Task: estimate the r²SCAN+rVV10 result for one molecule of HF on freestanding holey graphene with one carbon hexagon removed and the 6 C atoms bordering the hole exchanged for N (at the saddle point for passage through the sheet).
Answer: highest harmonic wavenumber of the guest with the sheet frozen 3631 cm^-1, 2nd highest harmonic wavenumber of the guest with the sheet frozen 771 cm^-1, 3rd highest harmonic vibrational frequency of the guest (sheet fixed) 582 cm^-1, 4th highest normal-mode frequency of the guest in the harmonic, frozen-sheet approximation 195 cm^-1 and 5th highest normal-mode frequency of the guest in the harmonic, frozen-sheet approximation 176 cm^-1

Task: estimate the r²SCAN+rVV10 result for H₂O/h-BN (single molecule, free-standing monolayer, vacancy of one N and its three neighbours, 6 rim atoms replaced by O) (at the saddle point for passage through the sheet).
Answer: highest harmonic wavenumber of the guest with the sheet frozen 3924 cm^-1, 2nd highest harmonic wavenumber of the guest with the sheet frozen 3859 cm^-1, 3rd highest harmonic vibrational frequency of the guest (sheet fixed) 1600 cm^-1, 4th highest normal-mode frequency of the guest in the harmonic, frozen-sheet approximation 563 cm^-1, 5th highest normal-mode frequency of the guest in the harmonic, frozen-sheet approximation 511 cm^-1 and 6th highest normal-mode frequency of the guest in the harmonic, frozen-sheet approximation 397 cm^-1